DFT results

With r2SCAN+rVV10, we obtain for α-cesium tetraiodocadmate a phonon contribution to the Helmholtz free energy (T = 50 K) of 7 meV per atom, a phonon contribution to the Helmholtz free energy (T = 100 K) of -7 meV per atom, a phonon contribution to the Helmholtz free energy (T = 200 K) of -51 meV per atom, a phonon contribution to the Helmholtz free energy (T = 298 K) of -108 meV per atom, a phonon contribution to the Helmholtz free energy (T = 600 K) of -326 meV per atom and a phonon contribution to the Helmholtz free energy (T = 1000 K) of -676 meV per atom.
Calculations on BaGaAsO (P63mc) with DFT-r2SCAN yield a phonon contribution to the Helmholtz free energy (T = 50 K) of 37 meV per atom, a phonon contribution to the Helmholtz free energy (T = 100 K) of 33 meV per atom, a phonon contribution to the Helmholtz free energy (T = 200 K) of 14 meV per atom, a phonon contribution to the Helmholtz free energy (T = 298 K) of -15 meV per atom, a phonon contribution to the Helmholtz free energy (T = 600 K) of -146 meV per atom and a phonon contribution to the Helmholtz free energy (T = 1000 K) of -377 meV per atom.